Computed values

compound, space group, system, theory, result
HfWO5, #31, at 5 GPa, PBE, longest distance from Hf to its first shell of neighbours 2.102 Å; change in volume -2.944 %
Pt4Se7Te, #8, -, r2SCAN+D3(BJ), shortest distance from Pt to its first shell of neighbours 2.509 Å; longest distance from Pt to its first shell of neighbours 2.641 Å